Computed values

Hexanethiol adsorbed on SiOCH model surface of methylated a-SiO2 (2.8 Si-CH3/nm², 1.4 OH/nm²) (1.45 nm² cell) was studied in HSE06-D3(BJ)//r2SCAN+rVV10 (remark: not checked against measurements; one patch of a glass that a learned potential made; the slab may have a lower form), where its E_ads of the molecule (negative = bound) equals -0.99 eV. WCl5 adsorbed on clean W(110) (1.13 nm² cell) was studied in r2SCAN+rVV10 (remark: a lower, reacted state exists), where its E_ads of the molecule (negative = bound) equals -6.14 eV.